Calculated properties

At the DFT-r2SCAN level, Ti$_7$Ni [Im-3m] shows a Poisson's ratio (Voigt–Reuss–Hill average) of 0.377, a v$_L$ (polycrystal) of 5.666 km/s, an isotropic aggregate V$_S$ of 2.518 km/s and a Debye temperature from elastic wave velocities of 335.5 K.
At the DFT-r2SCAN level, YScZnIn [P4$_2$/mmc] shows a calculated bandgap energy of 0.0 eV.
According to HSE06+BSE, C$_2$H$_9$N$_4$O$_4$As [Cc] has a binding energy of the lowest Q = 0 exciton of 2.574 eV, an E$_X$ (lowest bright state) of 4.785 eV and a 589 nm refractive index with excitonic contributions included of 1.760.
According to MACE-MPA-0 (machine-learned potential), ordered In$_{0.8}$Ga$_{0.2}$P$_{0.8}$Sb$_{0.2}$ [Imm2] (remark: without LO-TO splitting) has a top zone-centre optical mode of 317 1/cm.
At the DFT-HSE06 level, PtPd$_2$Zn$_6$ [C2/m] (-0.75% equibiaxial strain in (001)) shows a cell volume per atom of 14 Å3/atom.
According to PBEsol+DMFT, Co$_3$CuAl$_4$ [P2/m] (+3.6% strain along [001], no Poisson relaxation) has a largest local d moment surviving at long times in the paramagnet of 0.228 μ_B, a maximum short-time (τ = 0) d-shell moment of 1.365 μ_B and a quasiparticle mass renormalisation of 1.410.
According to PBEsol0, C$_3$Cl$_3$BrN$_2$S$_3$ [P2$_1$/m] has a calculated direct band gap of 3.358 eV.
At the GAM level, ordered Sr$_{0.5}$Ca$_{0.5}$WO$_4$ [I-4] shows a cell volume per atom of 15 Å3/atom.